Crystal  Space group  lab value  Method  Remark  Bulk modulus [GPa]
ordered InAs0.5Sb0.5  #115  -  PET-OMat-S (machine-learned potential)  -  43
Ge2HfSi2W  #5  -  PET-OMat-S (machine-learned potential)  -  155
Cu2MoO6Re  #148  -  MACE-MPA-0 (machine-learned potential)  -  166
SnSi2  I-4m2  -  GFN1-xTB (tight binding)  -  74
As4GaIn4Sb  #119  -  PET-OMAD-S (machine-learned potential)  -  52
AgRhRu2  #156  -  PET-OMat-S (machine-learned potential)  -  193
Cd3MgMn4O8  #156  -  CHGNet 0.3.0 (machine-learned potential)  not the ground state  74
ordered AlP0.25As0.75  #38  -  GFN1-xTB (tight binding)  -  68
FH2Y  #123  -  PBEsol  -  48
HfN6Ti2Zr3  #8  -  PET-OMat-S (machine-learned potential)  -  239
Mo2Si4TiZr  #25  -  PET-OMAD-S (machine-learned potential)  -  151
AgCoCu  #44  -  SevenNet-0 (machine-learned potential)  -  116
YInN2  P4/mmm  -  PBEsol  -  166
IrNi3Si8  P4/mmm  -  MACE-MPA-0 (machine-learned potential)  -  169
In2BN2As  Imm2  -  PET-MAD-S 1.6 (machine-learned potential)  -  122
rock-salt InN  #225  bulk modulus = 170 GPa (rocksalt)  WC  -  172
ordered AlTe0.5Se0.5  #160  -  LDA  -  30
Li3Pb  #225  -  PET-MAD-S 1.6 (machine-learned potential)  -  27
Mg2Pt  #225  -  PBE  -  69
Sb4Se3Te3  P-1  -  PBE+D3(BJ)  doubtful: it relaxed to a cell whose proportions differ from the given one's by over 8%  39
rock-salt HfN  -  bulk modulus = 306 GPa (rock salt)  RPBE  -  262
body-centered cubic V  -  bulk modulus = 161.9 GPa (isothermal)  LDA  -  210
SrCa  Pmma  -  PBEsol  -  15
O2Sn  #154  O2Sn (rutile, P42/mnm): bulk modulus = 218 GPa (K' fixed at 7)  AM05  -  13
GeMgN2  #160  -  PET-OMat-S (machine-learned potential)  -  125
NiPtRu6  #187  -  MACE-MPA-0 (machine-learned potential)  -  320
AlCoRuSn  #99  -  MACE-MPA-0 (machine-learned potential)  -  173
CsCl-type AlRu  -  bulk modulus = 208 GPa  PBE  -  199
In2PSb  P3m1  -  optB88-vdW  -  44
N3V2Zr  #12  -  MACE-MPA-0 (machine-learned potential)  -  206
C3Ge5  #215  -  LDA  -  146
beta-AuCd  -  -  r2SCAN  -  107